DFT results

LiMg3NiO5 [Cm] / r2SCAN+U / compression modulus 156 GPa